DFT results

When MgFe2Pd9 intermetallic [I4/mmm, No. 139] (I4/mmm ordering, 67% unlike pairs) is calculated with GGA-PBEsol, the volume per atom is 14.3 Å³ per atom.